| formula | symmetry | case | theory | length of lattice vector a [Å] | c [Å] | average distance from the dopant site to its 6 nearest neighbors [Å] | relative change in mean atomic volume [%] |
|---|---|---|---|---|---|---|---|
| sodium hexafluorobismuthate (NaBiF6) | R-3, no. 148 | substitutional Ba on the Na site (BaNa), 1 out of 4 | r2SCAN | 5.337 | 16.23 | 2.602 | 6.721 |